FrCuUS3 [Cmcm, no. 63] by r²SCAN+rVV10 -> ⟨q_Bader⟩(Fr) 0.82 e, ⟨q_Bader⟩(Cu) 0.46 e, ⟨q_Bader⟩(U) 2.05 e, ⟨q_Bader⟩(S) -1.11 e